Computed values

formula; symmetry; expt.; method; result
AgBa; Cmcm, no. 63; AgBa (FeB type, Pnma): density = 5.68 g/cm³ (X-ray diffraction); DFT (PBE); "mass per unit volume 5.49 g/cm^3; ΔE vs. competing phases 5 meV/atom; atomisation energy per atom 2.49 eV atom⁻¹; DOS at the Fermi level 0.78 per eV per atom"
MgRh4Ir4; I4/mmm; -; DFT (r2SCAN); "width of the photon-energy interval showing hyperbolic behaviour 0.00 eV; CIE 1976 a,b chroma 2; L* 88; CIELAB red–green component 1; b* (yellowness/blueness) 2; lowest plasma energy E_p over electric-field directions 3.23 eV"
CaSr3; P6_3/mmc, no. 194; -; DFT (r2SCAN); V/N 53.3 Å³ per atom
CuYSi; P6_3/mmc, no. 194; -; PBEsol, quasi-harmonic to first order; "α_L (directional mean, 300 K, PBEsol) 8.9 10⁻⁶/K; DFT-PBEsol average linear TEC in the range 300–1000 K 9.6 10⁻⁶/K; GGA-PBEsol mean Grüneisen coefficient at room temperature 1.19; α_V B_T (300 K, PBEsol) 2.54 MPa/K"
Nb5B3C; Cmcm, no. 63; -; PBEsol, quasi-harmonic to first order; "GGA-PBEsol mean Grüneisen coefficient at room temperature 1.43; α_V B_T (300 K, PBEsol) 3.76 MPa/K"
Li5CsSb2; R-3m, no. 166; -; DFT (r2SCAN); V/N 24.4 Å³ per atom
Ag2ICl; P3m1, no. 156; -; r2SCAN+rVV10; ΔE_f -0.40 eV atom⁻¹
LiGe2N3; Cmc21; -; DFT (PBEsol); electron effective mass 0.32 m0
FeB-type TiB; -; -; time-dependent r2SCAN; main EELS peak energy (TDDFT) 21.5 eV
AuK2; I4/mcm, no. 140; -; DFT (r2SCAN); "mass per unit volume 3.76 g/cm^3; atomisation energy per atom 1.91 eV atom⁻¹; DOS at the Fermi level 0.42 per eV per atom"
PbClF; F-43m; -; DFT (PBEsol); net spin moment 0.00 μ_B/atom
NiCeAsN; P4/nmm, no. 129; -; DFT (r2SCAN); ρ(300 K) 57.6 uOhm cm